* tetragonal ordered Cs0.5K0.5CdCl2Br [No. 139]: DFT (r2SCAN) conduction-band effective mass 0.25 m_0
* hexagonal Ac2O3 [P-3m1], at 8 GPa: hybrid DFT (HSE06) theoretical minimum direct band gap 5.340 eV